First-principles data

DFT (r2SCAN) run on HfNiGe (space group Pnma), (112) facet, no spin finished: surface formation energy = 2.0 J/m2
DFT (r2SCAN) run on Bi₁₂AuTa₃O₂₈ (space group P1), (100) facet (remark: perhaps lowered by a distortion) finished: surface formation energy = 0.6 J/m2